Calculated properties

r²SCAN+rVV10 predicts that the BaNbO3(100) (Pm-3m)/CsN3(110) (I4/mcm) interface has a shortest nearest-neighbor distance across the interface of 2.17 angstrom and an interface dipole (ID) of 2.79 eV.
r²SCAN+rVV10 predicts that the Nb3Sn(100) (Pm-3n)/Al2O3(11-23) (R-3c) interface has a shortest nearest-neighbor distance across the interface of 2.09 angstrom and an interface dipole (ID) of 0.61 eV.
r²SCAN+rVV10 predicts that the Ni3B(011) (Pnma)/ZnS(110) (F-43m) interface has a shortest nearest-neighbor distance across the interface of 2.14 angstrom and an interface dipole (ID) of -0.03 eV.
r²SCAN+rVV10 gives the Hf3Ge(110) (P42/n)/LaAlO3(10-14) (R-3c) interface a shortest nearest-neighbor distance across the interface of 2.05 angstrom and an interface dipole (ID) of 0.81 eV.
r²SCAN+rVV10 gives the CoPt(001) (P4/mmm)/BiFeO3(11-20) (R3c) interface a shortest nearest-neighbor distance across the interface of 1.93 angstrom and an interface dipole (ID) of 0.18 eV.
r²SCAN+rVV10 gives the ScSb(100) (Fm-3m)/ZnSe(110) (F-43m) interface a shortest nearest-neighbor distance across the interface of 2.77 angstrom and an interface dipole (ID) of -0.23 eV.
r²SCAN+rVV10 gives the Au(111) (Fm-3m)/BaAl2O4(0001) (P6322) interface a shortest nearest-neighbor distance across the interface of 2.50 angstrom and an interface dipole (ID) of 0.79 eV.
r²SCAN+rVV10 gives the Ni2Si(100) (Pnma)/Lu2Si2O7(110) (C2/m) interface a shortest nearest-neighbor distance across the interface of 1.93 angstrom and an interface dipole (ID) of 0.72 eV.